r²SCAN gives tetragonal AgBaPSe4 (I-4) (remark: doubtful: it relaxed to a cell whose proportions differ from the given one's by over 8%) a heat of formation of -0.76 eV atom⁻¹. optPBE-vdW gives MoFe3B4 (Cc) a DOS within ~0.4 eV of EF of 0.771 states/eV per atom, a spin polarization P close to the Fermi level of -36.94 % and a maximum local spin moment of 1.705 Bohr magnetons. r²SCAN predicts that tetragonal Ni4RuCo3 (P4/mmm) has a DOS within ~0.2 eV of EF of 0.861 states/eV per atom, a spin polarization P close to the Fermi level of -41.96 % and a maximum local spin moment of 1.993 Bohr magnetons. SCAN+rVV10 gives trigonal BiMgRaH (P3m1) a heat of formation of -0.71 eV atom⁻¹. r²SCAN predicts that hexagonal InRbAsH (P63mc) has a heat of formation of -0.46 eV atom⁻¹. LAK predicts that trigonal TiNb4Se8Te2 (P3m1) has a theoretical band gap of 0.00 eV. r²SCAN gives orthorhombic PdBa2O3 (Immm) (fixed Sr2PdO3 cell) a mean distance to the closest neighbouring atom of 2.173 angstrom and an average Ba-site bond length (7 nearest neighbors) of 2.628 angstrom. PET-OMat-S (machine-learned potential) gives W2CoRh (P1) a volume of 14.1 A^3/atom.